First-principles data

According to DFT-HSE06, Pt<sub>2</sub>ScSi<sub>2</sub> (100) (No. 129) (11.6 Å thick layer) has a calculated band-gap energy of 0.00 eV. According to HSE06+D3, a sheet of In<sub>2</sub>TeSe (No. 164) (thickness of 2 layers) has an average electron effective mass of 0.16 mₑ.